trichlorosulfonium hexachloroantimonate in C2/m, No. 12; r2SCAN+rVV10; average volume of antimony atoms by Bader partitioning: 12.2 Å³; average volume of sulfur atoms by Bader partitioning: 14.2 Å³; average volume of chlorine atoms by Bader partitioning: 30.0 Å³
C13H9Cl2NO3S in P-1, No. 2; HSE06; computed band gap: 4.53 eV
ScPSe3S in P-1, No. 2; HSE06; computed direct band gap: 2.07 eV; computed E_gap with SO coupling: 1.98 eV
CaGa2Al in Pnma, No. 62; r²SCAN; formation enthalpy: -0.46 eV per atom